When CaZrIr2 in P4/mmm (-1.5% biaxial strain in the (001) plane) is calculated with r²SCAN, the strain perpendicular to the (001) plane is 1.229 %.